Calculated properties

[MACE-MPA-0 (machine-learned potential)] La₆BiSbSe₆ (Cm): G_Hill = 17.30 GPa, aggregate Young's modulus Y (VRH) = 44.42 GPa, VRH Poisson's ratio = 0.284, longitudinal sound speed in the polycrystalline material = 3.287 km/s, transverse sound velocity v_t of the polycrystalline aggregate = 1.805 km/s, θ_D^el = 180.4 K
[PET-OMat-S (machine-learned potential)] NbMoN₂ (P3̄m1): G_Hill = 192.6 GPa, aggregate Young's modulus Y (VRH) = 481.1 GPa, c11 = 492.5 GPa, c12 = 202.5 GPa, c13 = 202.2 GPa, c33 = 713.9 GPa
[PET-OMat-S (machine-learned potential)] Ti₂Co₂SiGe (Pm), Pm order with 58% unlike pairs: G_Hill = 83.92 GPa, aggregate Young's modulus Y (VRH) = 215.7 GPa, highest zone-center phonon frequency of the computed cell = 424.9 cm⁻¹, relative energy vs. the Pmc21 ordering with 25% heteroatomic pairs = -0.629 meV/atom, VRH Poisson's ratio = 0.285, longitudinal sound speed in the polycrystalline material = 6.571 km/s
[PET-OMat-S (machine-learned potential)] Mg₂Zn₅S₅Se₂ (Cm): G_Hill = 26.59 GPa, aggregate Young's modulus Y (VRH) = 69.51 GPa, VRH Poisson's ratio = 0.307, longitudinal sound speed in the polycrystalline material = 5.050 km/s, transverse sound velocity v_t of the polycrystalline aggregate = 2.664 km/s, θ_D^el = 316.6 K